First-principles data

| crystal | symmetry | case | functional | remark | result |
|---|---|---|---|---|---|
| θ-Al₂O₃ | C2/m | aluminum–oxygen divacancy, ground-state configuration in each charge state | DFT-HSE06 | the supercell may bias an open shell's anisotropy; not checked against measurements | CTL (+1/0) referenced to the valence band edge, cell volume changed hydrostatically by -1.5% 0.788 eV; CTL (+1/0) referenced to the valence band edge, cell volume changed hydrostatically by +1.5% 0.882 eV; defect level E(+1/0) − Ev, (001) biaxial strain of -2% 0.679 eV; defect level E(+1/0) − Ev, (001) biaxial strain of +2% 1.010 eV; Fermi level above EV at which the stable charge state changes between +1 and 0, at -1% strain under uniaxial stress along [100] 0.797 eV; Fermi level above EV at which the stable charge state changes between +1 and 0, at +1% strain under uniaxial stress along [100] 0.874 eV |
| wurtzite GaN | P63mc | interstitial H next to interstitial H, in its lowest form at each charge | DFT-HSE06 | the pair may not be bound; not checked against measurements | CTL (+2/0) referenced to the valence band edge, cell volume changed hydrostatically by -1.5% 1.762 eV; CTL (+2/0) referenced to the valence band edge, cell volume changed hydrostatically by +1.5% 1.898 eV; defect level E(+2/0) − Ev, (001) biaxial strain of -2% 1.676 eV; defect level E(+2/0) − Ev, (001) biaxial strain of +2% 1.835 eV; CTL (+2/0) from the valence band edge at -1% strain, [100] uniaxial loading, most favourable orientation 1.771 eV; CTL (+2/0) from the valence band edge at +1% strain, [100] uniaxial loading, most favourable orientation 1.827 eV |